Zn-Ga compound Zn5Ga (P-6m2), -4.5% uniaxial strain along [1-100], other dimensions held by PET-MAD-S 1.6 (machine-learned potential) → strain energy per atom 12.60 meV atom⁻¹, uniaxial stress (tension positive) -6.472 GPa
zinc-blende BP (F-43m), +1.5% biaxial strain in the (001) plane by PBEsol → strain energy per atom 5.998 meV atom⁻¹, mean in-plane stress (negative in compression) 5.538 GPa
ZnCdO2 (zinc cadmium oxide) (P4/mmm), +3.6% biaxial strain in the (100) plane by MACE-MPA-0 (machine-learned potential) (remark: without LO-TO splitting) → highest-frequency Γ mode without LO–TO splitting 387 cm⁻¹
SiGe5N8 (Pm), +1.5% uniaxial strain along [001] by PBE+D3 → computed energy band gap 2.44 eV
ruthenium diarsenide (Pnnm), on the lattice of RuP2 by PBEsol → average nearest-neighbor distance ⟨dNN⟩ 2.302 Å, mean bond length between the As site and its 4 nearest neighbours 2.338 Å
akimotoite (magnesium metasilicate) (R-3), -1% uniaxial strain along [0001] by rigid-ion Morse (force field) → softest optical mode frequency at q = 0 (negative if unstable) 200.2 cm⁻¹
ZrTi2Nb2N5 (zirconium titanium niobium nitride) (R3m), +1.5% shear strain between [0001] and [1-100] by PBE → density of states within about 0.2 eV of the Fermi energy 0.398 states/eV per atom, strain energy per atom 1.476 meV atom⁻¹, τ_shear 2.982 GPa
cubic tin monotelluride, +3% biaxial strain in the (001) plane by PBEsol → crystal density 6.211 g/cm3, average nearest-neighbor distance ⟨dNN⟩ 3.142 Å, shortest Te–neighbor distance in the first coordination shell 3.142 Å, distance from tellurium to the furthest atom in its first coordination sphere 3.237 Å, strain perpendicular to the (001) plane -0.052 % [lab value: unstrained SnTe (Fm-3m): density 6.478 g/cm³]
Mn2Se3O8 (C2/c) by r2SCAN → largest local spin magnetic moment μ_spin 4.550 Bohr magnetons
LaTeF (P4/nmm) by PBE+D3 → hole conductivity effective mass (directional harmonic mean) 0.384 m_0
wurtzite InN (P63mc) by AM05 → bulk modulus B0 133 GPa [lab value: bulk modulus 139 GPa (wurtzite, from measured elastic constants)]
Ti4Cr2CN (P-3m1) by SevenNet-0 (machine-learned potential) → E_f -0.68 eV/atom